DFT results

* free-standing rutile (P42/mnm) TiO2(101) slab with 3 cation layers, no adsorbates: PBEsol on r2SCAN+rVV10 geometries (remark: not checked against measurements; these methods wrongly put other TiO2 phases below rutile) energy relative to the bulk rutile (P42/mnm) phase 660.5 meV per cation